Computed values

Formula, Space group, System, Method, Remark, Result, measured
K2PtF6, No. 164, -, PBE, -, a 5.890 Å; lattice parameter c 4.775 Å; mass density 4.483 g/cm3; average nearest-neighbor distance 2.181 Å; closest atom–atom distance 1.964 Å, "a = 5.76, c = 4.64 Å (trigonal)"
PbWS4, No. 88, "(001) face, 15.5 Å film", LDA, -, E_vac − E_VBM 6.06 eV, -
TaS2, No. 166, "sheet, 5 layers", PBE+D3(BJ), -, average nearest-neighbor distance 2.466 Å; thickness t measured between outermost atomic centres 26.49 Å; mean interlayer distance 5.850 Å, -
C54 TiSi2, Fddd, "(001) surface, 4.3 Å film", PBEsol, -, work function Φ 3.78 eV, TiSi2 (Fddd): work function = 3.95 eV
rock-salt PbTe, Fm-3m, "(001) surface, 13.1 Å film", MACE-MPA-0 (machine-learned potential), -, surface energy per unit area 0.14 J/m^2, -
MgCdCl4, -, sheet, PBEsol, -, E_vac − E_VBM 7.92 eV, -
Ge5SiN8, No. 166, "Al_Ge defect (4-fold site), 1 in 10", PBEsol, -, calculated widest band gap in the vicinity of the Fermi level 2.127 eV; calculated electronic gap between occupied and empty levels 0.000 eV, -
Ni, No. 225, "(110) face, 11.0 Å film", LDA, -, work function Φ 4.37 eV, "work function = 5.04 eV (fcc, single crystal, (110) face, photoemission)"
CdAs2O6, No. 162, "(11-20) face, 4.9 Å film", PBE, -, electron affinity (EA) 5.11 eV, -
MoSeTe, No. 186, "sheet, 1 layer", LDA, doubtful, E_vac − E_VBM 5.61 eV, -
stishovite (SiO2), No. 136, "(110) face, 14.8 Å film", LDA, doubtful: it includes the strain energy of another functional's geometry, surface energy per unit area 1.87 J/m^2, "SiO2 (phase not stated): mean surface energy = 0.2577 J/m² (powder, filler surface in air, sum of dispersion and polar components, gravimetric wetting measurement)"
MgS2, R-3m, "(11-20) surface, 9.8 Å film", PBEsol, -, E_vac − E_VBM 4.98 eV, -
alpha-SnO, P4/nmm, -, PBE+D3(BJ), doubtful: the gap is so narrow that the bands may be crossed or inverted, calculated lowest direct band-gap energy E_dir 1.869 eV, smallest direct gap = 2.27 eV
InScTe3, No. 8, -, PBE+D3(BJ), -, volume 29.8 Å3/atom, -
In2AlP2As, No. 156, "(11-20) face, 8.3 Å film", PBE, -, average nearest-neighbor distance 2.474 Å; slab thickness d between the centres of the outermost atoms 6.850 Å; closest atom–atom distance 2.338 Å, -
NaTl-type LiZn, Fd-3m, "Cd substituting for Zn, 1 in 16", PBEsol, doubtful: it includes the strain energy of another functional's geometry, substitutional energy -0.03 eV, -